DFT results

* a-W30Si45N25, prepared by the melt-quenching technique: r2SCAN on PBEsol geometries (remark: not fully relaxed; a learned potential made the glass) approx. PDOS_W(E_F)/ΣPDOS(E_F) 81 %, approx. PDOS_Si(E_F)/ΣPDOS(E_F) 12 %, approx. PDOS_N(E_F)/ΣPDOS(E_F) 7 %